First-principles data

1. Ca2HfO4 [Pbam]: HSE06 hybrid DFT net magnetic moment 0.0 μB per atom
2. CeNi2Cu3 [P6/mmm]: DFT (PBEsol) bulk modulus 146 GPa
3. NaGaTe2 [I-42d]: r2SCAN meta-GGA shear modulus 7 GPa, Young's modulus 20 GPa
4. bismuth sulfide (Bi2S3) [P21/c], neutral S monovacancy: r2SCAN+rVV10 change of the net moment by a vacancy 0.00 μB
5. zinc blende aluminum arsenide [F-43m]: derived from a search for surface states (r2SCAN) share of the crystal's semilocal gap that the face keeps 73 %
6. Ir5Zn3 [P-6m2], no spin: r2SCAN meta-GGA calculated band gap 0.0 eV
7. CsCuMgTe2 [I-4m2]: r2SCAN meta-GGA shear modulus 14 GPa, Young's modulus 36 GPa
8. Al19VTe10S20 [P1]: r2SCAN+rVV10 shear modulus 22 GPa, Young's modulus 55 GPa
9. SnGeAs [R-3m]: r2SCAN+rVV10 volume 26 Å³ per atom
10. Ba2Sr4C9 [C2/m]: r2SCAN meta-GGA density 4.36 g/cm³, energy above competing phases 33 meV/atom, cohesive energy 5.45 eV/atom
11. rhombohedral B13C2: r2SCAN meta-GGA formation energy -0.1 eV per atom
12. Co2NiPt3 [C2/m]: r2SCAN meta-GGA density 15.67 g/cm³, cohesive energy 5.29 eV/atom, states at Fermi level 0.624 per eV per atom
13. YPd2P2 [I4/mmm]: r2SCAN meta-GGA bulk modulus 143 GPa
14. chalcopyrite BeSiAs2: r2SCAN+rVV10 volume 19 Å³ per atom
15. Rb2V(PO4)2 [P-1], element: Li: r2SCAN+U mean binding energy of Li in the voids 2.95 eV, mean voltage on filling with Li 2.95 V, swelling on filling with Li 2.6 %, energy above rivals once filled with Li 18 meV per atom
16. CaYGe2 [C2/m]: r2SCAN meta-GGA volume 24 Å³ per atom